Simulation summary

compound	symmetry	system	functional	result
ZnNaAs	P4/nmm	in the NaFeAs lattice	HSE06	calculated minimum vertical band gap 1.728 eV
RbLiSe	P4/nmm	on the lattice of RbLiS	PBEsol	harmonic mean of the directional hole effective masses 0.787 m₀